Computed values

Q: What does SevenNet-0 (machine-learned potential) give for Cl substituting for O in rutile GeO2 (P42/mnm) (1 in 16) (remark: doubtful: it relaxed to a cell whose proportions differ from the given one's by over 8%)?
A: The energy of substitution is 3.96 eV.

Q: What does LDA give for an isolated sheet of ordered MoS1.5Se0.5 (Pm) (2-layer slab)?
A: The conduction-band effective mass is 0.48 m_0.

Task: estimate the PBEsol result for CoNi3GeSi3 (Pm).
Answer: electronic density of states near the Fermi level (within about 0.4 eV) 0.305 states/eV per atom

Q: What does non-SCC DFTB+LJ (tight binding) give for an isolated sheet of 3R-molybdenum disulfide (R3m) (1 ML)?
A: The computed energy gap is 2.14 eV.

Q: What does PBEsol give for Ge_Al (next to 6 Al, 2 Cu and 4 W) in W2CuAl5 (P4/mmm) (substituted fraction x = 1/20)?
A: The electronic density of states near the Fermi level (within about 0.4 eV) is 0.210 states/eV per atom.

Task: estimate the MACE-MPA-0 (machine-learned potential) result for AgSe(110) (F-43m) (t_film = 10.5 Å).
Answer: surface energy γ 0.17 J m-2

Task: estimate the PBE result for Ge3Sn3N8 (Pm).
Answer: mass per unit volume 5.484 g/cm^3, avg. NN distance r_NN 1.910 Å, cell parameter a 8.490 Å, lattice parameter b 3.283 Å, cell length c 8.536 Å and conventional unit cell angle β 119.2 deg

Q: What does PBE give for a neutral S vacancy in a sheet of Ga2SeS (32-atom cell, from the pure elements)?
A: The defect formation enthalpy ΔH_f is 2.68 eV.

Q: What does PBEsol give for Bi8O8Te3Se (C2/m)?
A: The atomic volume is 19.5 Å³/atom.

Q: What does PBEsol give for the (110) surface of HfSiO4 (I41/amd) (9.3 Å film)?
A: The ionization energy is 7.93 eV.

Task: estimate the PBEsol result for Al5GaN4P2 (P31m).
Answer: mass per unit volume 3.324 g/cm^3, avg. NN distance r_NN 1.972 Å, cell parameter a 5.837 Å, cell length c 5.463 Å and average distance from P to its 4 nearest neighbors 2.278 Å

Task: estimate the PBEsol+D3(BJ) result for a sheet of hexagonal GaTe (P63/mmc) (3 layers).
Answer: ionization energy 4.74 eV
In experiments on GaTe (C2/m), the ionisation energy is 4.95 eV.